vdW-DF-cx gives Ba3IrO6 [C2/m] (+2.4% biaxial strain in the (010) plane, other dimensions held) a net spin moment of 0.30 Bohr magnetons per atom.
r2SCAN meta-GGA predicts that Fe$_6$PtPd [Cm, No. 8] has a net spin moment of 2.31 Bohr magnetons per atom.
DFT-LDA gives manganese(II) nitride (Mn$_3$N$_2$) [I4/mmm, No. 139] (+2% (001) biaxial strain) (remark: not the ground state) a net spin moment of 1.23 Bohr magnetons per atom.
BEEF-vdW predicts that triuranium octoxide (U$_3$O$_8$) [P$\bar{3}$1m, No. 162] has a net spin moment of 0.18 Bohr magnetons per atom.
rSCAN gives SnReS$_4$ [C2/m, No. 12] (under 6 GPa pressure) a net spin moment of 0.00 Bohr magnetons per atom.
r2SCAN meta-GGA gives U$_2$N$_2$Te [I4/mmm, No. 139] (shear strain of +5.4% between the [100] and [001] directions) a net spin moment of 0.80 Bohr magnetons per atom.
DFT-LDA gives MnHg$_3$Se$_4$ [P$\bar{4}$3m, No. 215] (FM) a net spin moment of 0.61 Bohr magnetons per atom.
WC gives Fe$_3$CoSi$_4$ [R3, No. 146] (+3.6% (0001) biaxial strain, out-of-plane dimension fixed) a net spin moment of 0.30 Bohr magnetons per atom.
WC gives VMnFeZn [F$\bar{4}$3m, No. 216] (remark: doubtful) a net spin moment of 0.48 Bohr magnetons per atom.
MS0 predicts that NiCo$_4$ [I4/mmm, No. 139] has a net spin moment of 1.53 Bohr magnetons per atom.
DFT (PBEsol) predicts that EuAuTeF [P4/nmm, No. 129] has a net spin moment of 1.75 Bohr magnetons per atom.
MS-B86bl predicts that AgNi$_2$AsO$_6$ [R3, No. 146] (FM) has a net spin moment of 0.20 Bohr magnetons per atom.